Compound & System & Theory & Remark & Estimated outward translational kinetic energy of emitted CuH far from the surface, given a recoil of 5.276 eV [eV] & Estimated outward translational kinetic energy of emitted CuH far from the surface, given a recoil of 6.09 eV [eV] & Estimated outward translational kinetic energy of emitted CuH far from the surface, given a recoil of 6.425 eV [eV] & Estimated outward translational kinetic energy of emitted CuH far from the surface, given a recoil of 7.317 eV [eV] \\
\hline
(111)-oriented copper with 4.6 × 10¹⁴ hydrogen atoms/cm² added to its bare surface & recoil ejection of CuH from the surface, outward normal recoil on the CuH moiety as a whole, bridging ligands shared with neighbours included, surface coordination 9 Cu-Cu/1 Cu-H/2 H-Cu, Cu 0.91 Å down from the highest atom, 0.66 nm² surface cell, 0 K & r2SCAN molecular dynamics & not checked against measurements & 0.29 & 1.17 & 1.42 & 1.34 \\